According to HSE06@PBE, the Sn2PbSeTe2 (11-20) surface (#156) (film 4.4 angstroms in thickness) has an ionization energy of 4.85 eV. At the HSE06 hybrid DFT level, the Ge2Sc2Se2Te3 (010) surface (#8) (film 8.5 angstroms in thickness) shows an ionization energy of 5.15 eV. At the DFT-LDA level, a 2D sheet of MnGeCl6 (#146) (thickness of 2 layers) shows an ionization energy of 6.12 eV. At the DFT-LDA level, the (010) surface of Ga2AlAs3 (Imm2) (6.1 Å film) shows an ionization energy of 5.45 eV.